DFT results

We ran r2SCAN on Ta5Pt3Si8 (Pm) and found that its V/N is 15 Å³ per atom.
We ran MACE-MPA-0 (machine-learned potential) on Fe8Co5Ni3 (P2/m) (remark: doubtful: it relaxed to a cell whose proportions differ from the given one's by over 8%) and found that its V/N is 12 Å³ per atom.